{"formula": "Sr2SiB2O7", "sg": "No. 113", "xc": "r²SCAN", "shear modulus [GPa]": 85, "modulus of elasticity [GPa]": 213}